{"formula": "trigonal Sc2PdB3C3Bi", "sg": "P3, No. 143", "xc": "DFT (r2SCAN)", "magnetic moment per atom [μB per atom]": 0.00}
{"formula": "MgZnS2", "sg": "Cmmm", "xc": "hybrid DFT (HSE06)", "formation energy per atom [eV/atom]": -1.23}
{"formula": "hexagonal Sn3W2O9", "sg": "P63/m, No. 176", "xc": "DFT (r2SCAN)", "remark": "with spin-orbit coupling", "energy above the convex hull of competing phases [meV/atom]": 73}
{"formula": "hexagonal Ir2B3", "sg": "P63/mmc, No. 194", "xc": "DFT (r2SCAN)", "mass per unit volume [g cm⁻³]": 13.63, "energy above the convex hull of competing phases [meV/atom]": 64, "cohesive energy per atom [eV/atom]": 6.71, "N(E_F) [per eV per atom]": 0.21}
{"formula": "tetragonal beryllium silicon nitride", "sg": "P41212, No. 92", "xc": "hybrid DFT (HSE06)", "theoretical E_gap [eV]": 6.40}
{"formula": "CdGa2SiN4", "sg": "Pmn21", "xc": "r²SCAN+rVV10", "mass per unit volume [g cm⁻³]": 6.05, "energy above the convex hull of competing phases [meV/atom]": 22, "cohesive energy per atom [eV/atom]": 4.66}
{"formula": "Zn2Pt2HfO8", "sg": "Pnnm", "xc": "DFT (r2SCAN)", "shear modulus [GPa]": 60, "Young's modulus E [GPa]": 163}
{"formula": "CoFe3(PO4)4", "sg": "Pm", "xc": "r²SCAN+U", "formation energy per atom [eV/atom]": -2.12}